Calculated properties

We ran ωB97X-D3(BJ) on gaseous CoCp(CO)(SMe2) (name: carbonyl(cyclopentadienyl)(dimethyl sulfide)cobalt) (remark: a ground state's spin is unsure) and found that its smallest cobalt–carbon internuclear separation (central atom to ligand) is 1.725 angstrom, its longest Co–C distance from the central atom to a ligand is 2.108 angstrom, its Co-S internuclear distance is 2.160 angstrom, its ∠C–Co–Cp is 137 deg, its θ(C–Co–S) is 94 deg and its Cp–Co–S bond angle is 129 deg.